Computed values

When trigonal CaLi₂O₂ [P-3m1, no. 164] is calculated with r2SCAN+U ΔSCF, scaled to measurement, the estimated energy of Eu²⁺'s lowest 4f-5d absorption is 2.01 eV.